First-principles data

amorphous In-Ga-Zn oxide (In:Ga:Zn = 1:4:1), Ga atom (bonded to 5 O; 3.53 Å from the defect) at an O vacancy holding one H (charge +1; as H on metal; the missing O was bonded to 1 In, 2 Ga and 1 Zn; nearest metals Ga at 1.8 Å, Zn at 2.1 Å, Ga at 2.3 Å, In at 2.4 Å and Ga at 3.5 Å) by r2SCAN (remark: such values missed their lab check; a learned potential made the glass) -> ⁷¹Ga quadrupole coupling constant (C_Q) 11.4 MHz, quadrupolar asymmetry parameter ηQ 0.28
Ga-Zn-O in the amorphous phase (Ga:Zn at. ratio 5:1), Ga atom (bonded to 4 O; to 5 O without the defect; 2.32 Å from the defect) at an O vacancy (charge +2; the missing O was bonded to 3 Ga; nearest metals Ga at 2.3 Å, Ga at 2.3 Å, Ga at 2.9 Å, Ga at 3.0 Å and Zn at 3.3 Å) by r2SCAN (remark: such values missed their lab check; a learned potential made the glass; includes a lasting rearrangement of the glass) -> ⁷¹Ga quadrupole coupling constant (C_Q) -23.3 MHz, quadrupolar asymmetry parameter ηQ 0.74
amorphous Ga-Zn oxide (Ga:Zn = 1:1), Ga atom (bonded to 4 O at 1.79 to 1.88 Å), defect-free, quenched sample 7 by HSE06 on r2SCAN geometries (remark: such values missed their lab check; a learned potential made the glass) -> ⁷¹Ga quadrupole coupling constant (C_Q) -19.5 MHz
In-Ga-O in the amorphous phase (In:Ga at. ratio 1:2), Ga atom (bonded to 5 O; to 4 O without the defect; 2.71 Å from the defect) at an O vacancy holding two H (charge +2; as one H on metal and a hydroxyl; the missing O was bonded to 3 Ga; nearest metals Ga at 1.8 Å, Ga at 2.3 Å, Ga at 2.7 Å, Ga at 3.0 Å and Ga at 3.0 Å) by r2SCAN (remark: such values missed their lab check; a learned potential made the glass) -> ⁷¹Ga quadrupole coupling constant (C_Q) 19.5 MHz, quadrupolar asymmetry parameter ηQ 0.63
a-InGaZnO (In:Ga:Zn = 3:2:1), Ga atom (bonded to 4 O at 1.82 to 1.89 Å) (the lower in coupling of 2 such), quenched sample no. 7, free of defects by r2SCAN (remark: such values missed their lab check; a learned potential made the glass) -> ⁷¹Ga quadrupole coupling constant (C_Q) 14.0 MHz, quadrupolar asymmetry parameter ηQ 0.59
amorphous Ga₂O₃, Ga atom (bonded to 4 O; 3.86 Å from the defect) at an O vacancy with one H 3.0 Å away (charge -1; as H on metal; the missing O was bonded to 3 Ga; the metals nearest to the vacant site are Ga at 1.5 Å, Ga at 1.8 Å, Ga at 2.3 Å, Ga at 3.2 Å and Ga at 3.5 Å) by HSE06 on r2SCAN geometries (remark: such values missed their lab check; a learned potential made the glass; metals trap two of the electrons) -> ⁷¹Ga quadrupole coupling constant (C_Q) 26.8 MHz
amorphous Ga-Zn oxide (Ga:Zn = 2:1), Ga atom (bonded to 4 O at 1.78 to 1.91 Å), defect-free, quenched sample 7 by HSE06 on r2SCAN geometries (remark: such values missed their lab check; a learned potential made the glass) -> ⁷¹Ga quadrupole coupling constant (C_Q) 21.7 MHz
a-InGaZnO (In:Ga:Zn = 2:3:1), Ga atom (neighbours O at 1.93, 2.01, 2.05, 2.09 and 2.28 Å; H at 1.54 Å; nearest metal Ga at 3.02 Å; 1.54 Å from the defect) at interstitial H (charge -1; as H on metal; nearest metals Ga at 1.5 Å, Ga at 2.5 Å, Ga at 2.7 Å, In at 2.9 Å and In at 3.2 Å) by r2SCAN (remark: such values missed their lab check; a learned potential made the glass; usually not the lowest form at this charge) -> ⁷¹Ga quadrupole coupling constant (C_Q) -34.1 MHz, quadrupolar asymmetry parameter ηQ 0.73
In-Ga-O in the amorphous phase (In:Ga at. ratio 1:5), Ga atom (bonded to 4 O; 2.47 Å from the defect) at interstitial H (charge +1; as a hydroxyl; nearest metals Ga at 2.4 Å, Ga at 2.5 Å, In at 2.5 Å, Ga at 2.7 Å and Ga at 3.3 Å) by HSE06 on r2SCAN geometries (remark: such values missed their lab check; a learned potential made the glass) -> ⁷¹Ga quadrupole coupling constant (C_Q) 12.7 MHz